Simulation summary

compound  case  method  remark  minimum log10 ratio of the uptake rate on W(110) to that on SiO2 at 250 °C  minimum log10 ratio of the uptake rate on W(110) to that on SiO2 at 400 °C  minimum log10 ratio of the uptake rate on W(110) to that on SiO2 at 550 °C  upper limit of log10(R_W(110)/R_SiO2) for uptake at 250 °C  upper limit of log10(R_W(110)/R_SiO2) for uptake at 400 °C  upper limit of log10(R_W(110)/R_SiO2) for uptake at 550 °C
clean W(110) compared with amorphous SiO2 with an OH density of 4.1 nm⁻²  initial uptake of WCl5 after the inhibitor acetylacetone (enol) (100 Pa; a full layer wherever it stays), precursor at 10 Pa  transition-state theory on optB88-vdW//r2SCAN+rVV10 (no better than guessing on published processes)  r2SCAN+rVV10 missed its lab check on sticking probabilities; first steps on ideal surfaces, not a film's selectivity; one patch of a glass that a learned potential made; the limits are for a further step that takes 1 s or no time; the slab has a lower form; this approach missed its lab check on selectivity; uptake on W(110) is rough  -11.7  -12.4  -12.7  -9.2  -7.5  -6.2